{"compound": "AuCu3-type Al3U", "method": "r²SCAN-L", "U spin moment [Bohr magnetons]": 2.31}